Calculated properties

At the HSE06 level, Gd3InO6 (gadolinium indium oxide) (R-3) shows a calculated smallest valence-to-conduction band separation at the same k-point of 5.21 eV and a calculated band gap with SOC of 4.97 eV.
According to HSE06, InNb3O9 (indium niobium oxide) (P21) has a calculated smallest valence-to-conduction band separation at the same k-point of 4.42 eV.